At the r²SCAN+rVV10 level, Cs₃AsS₃ (space group P2₁3, no. 198) shows a magnetic moment of 0.0 μB per atom. At the DFT (r2SCAN) level, Sn₂As₅ (space group C2/m, no. 12) shows a formation energy of 0.0 eV per atom.